Within PBEsol, hexagonal Ni<sub>3</sub>Sn (remark: doubtful) is found to have a density of states within about 0.2 eV of the Fermi level of 0.640 states/eV per atom. A neutral hafnium-on-molybdenum antisite defect in HfMo<sub>4</sub>Zr in F-43m, no. 216 (supercell of 24 atoms) was studied in PBE, where its density of states within about 0.4 eV of the Fermi level equals 0.662 states/eV per atom. A neutral missing tin atom (site 1 of 2) in CuInP<sub>4</sub>Sn<sub>2</sub> in I-4, no. 82 (supercell of 32 atoms) was studied in PW91, where its calculated widest gap near the Fermi level equals 0.214 eV and its calculated gap between filled and empty levels equals 0.000 eV. Al<sub>2</sub>GaIn<sub>3</sub>O<sub>12</sub>Zn<sub>3</sub> in Cm, no. 8 was studied in PBE, where its volume equals 11.8 Å³/atom.